Calculated properties

Formula & Space group & Case & Functional & Result & measured \\
\hline
tetragonal Ba$_{2}$Ru$_{2}$Cu$_{4}$As$_{5}$ (105) & I4/mmm & - & DFT (r2SCAN) & electron work function 4.1 eV & - \\
Mn2AuTe6 & Pnnm & - & DFT (r2SCAN) & volume per atom 29 Å3/atom & - \\
tetragonal Li$_{2}$Pd$_{2}$Zn & I4/mmm & - & DFT (r2SCAN) & shear modulus of elasticity 31 GPa; modulus of elasticity in tension 76 GPa & - \\
monoclinic CaIn$_{2}$TeSe$_{6}$ & C2/m & - & r2SCAN+rVV10 & ρ 5.21 g/cm3; formation energy with respect to competing phases 44 meV/atom; cohesion energy 3.39 eV atom⁻¹ & - \\
trigonal Pt$_{3}$Bi$_{5}$Se & P31m & - & r2SCAN+D4 & volume per atom 25 Å3/atom & - \\
orthorhombic W$_{2}$NiB$_{2}$ & Immm & - & DFT (r2SCAN) & bulk modulus B$_{0}$ 348 GPa & - \\
wurtzite GaAs & - & - & DFT (r2SCAN) & ρ 5.28 g/cm3; cohesion energy 3.30 eV atom⁻¹ & GaAs (F-43m): cohesive energy = 146 kcal/mol; GaAs (zincblende, F-43m): density = 5.317 g/cm³ \\
tetragonal CsCu$_{2}$NbSe$_{2}$S$_{2}$ & P$\bar{4}$ & - & r2SCAN+rVV10 & net magnetization 0.0 Bohr magnetons per atom & - \\
monoclinic LaCu$_{2}$O$_{4}$ & C2/c & - & r2SCAN+U & volume per atom 12 Å3/atom & - \\
orthorhombic MgIn$_{4}$ON$_{4}$ & Cmc2$_{1}$ & - & r2SCAN+rVV10 & net magnetization 0.0 Bohr magnetons per atom & - \\
tetragonal MgNi$_{4}$As$_{2}$ (201) & P4$_{2}$/mnm & without spin polarization & DFT (r2SCAN) & electron work function 4.5 eV & - \\
monoclinic NaNbS$_{6}$ & Cc & - & r2SCAN+rVV10 & volume per atom 21 Å3/atom & - \\
hexagonal AlB$_{2}$ (0001) & P6/mmm & - & DFT (r2SCAN) & γ$_{surf}$ 1.0 J m-2 & - \\
monoclinic Bi$_{2}$Mg$_{23}$Hg$_{8}$Te$_{31}$ & Pm & - & HSEsol & ρ 5.03 g/cm3; formation energy with respect to competing phases 49 meV/atom & - \\
Cu16SiB15PSe31 & P1 & - & r2SCANh & net magnetization 0.0 Bohr magnetons per atom & - \\
monoclinic MgCo$_{2}$Ga$_{4}$Ge & P2 & - & rev-vdW-DF2 & ρ 6.48 g/cm3; formation energy with respect to competing phases 34 meV/atom; density of states at the Fermi level 0.21 per eV per atom & - \\